First-principles data

Eu2ZnGa (Fm-3m) | DFT (r2SCAN) | orbital-resolved DOS at EF for Eu 5d (eV⁻¹ per Eu atom): 0.45 | orbital-resolved DOS at EF for Eu 4f (eV⁻¹ per Eu atom): 0.45 | orbital-resolved DOS at EF for Zn 3d (eV⁻¹ per Zn atom): 0.007 | orbital-resolved DOS at EF for Ga 4s (eV⁻¹ per Ga atom): 0.032 | orbital-resolved DOS at EF for Ga 4p (eV⁻¹ per Ga atom): 0.85